rhombohedral La-Pd-Rh-Hg compound LaPdRh₃Hg in R3m, no. 160 by LDA (VWN) => density of electronic states g(E) within roughly 0.4 eV on either side of the Fermi level 1.206 states/eV per atom
Rb2ZrF6 in P-3m1, O substituting for F, 1 in 18 by SevenNet-0 (machine-learned potential) => ΔE_sub 3.86 eV
Pt7SbS8 in C2, close pair by r²SCAN (remark: doubtful) => pair binding energy (negative = bound) -1.221 eV
AgCuIn4 in Cccm, neutral In-on-Ag antisite, 36-atom cell, from the pure elements by PBEsol (remark: doubtful) => defect formation enthalpy ΔHf 0.73 eV
monoclinic B₂S₂O₉ in C2, no. 5, free-standing 2D crystal, 1 layer by r2SCAN+D3(BJ) => energy of cleavage 0.21 J m-2
rhombohedral Hf₃Zr₃NbN₈ (hafnium zirconium niobium nitride) in R3̄m, no. 166, Pb at the Zr position (Pb_Zr), 1 in 6 by PBEsol => density of electronic states g(E) within roughly 0.4 eV on either side of the Fermi level 0.266 states/eV per atom
monoclinic Cr-Fe-Pd compound CrFe₂Pd₈ in C2/m, no. 12, (001) facet, 11.6 Å film by rMS-RPBEl (remark: not the ground state) => WF 4.23 eV
monoclinic MgMnF₄ (magnesium manganese fluoride) in C2/c, no. 15 by PET-OMat-S (machine-learned potential) => bulk elastic modulus 77 GPa